Computed values

Calculations on Ti2MoPt in P4/mmm with revTPSS (remark: doubtful) yield an average band velocity magnitude at EF of 3.194 10⁵ m/s.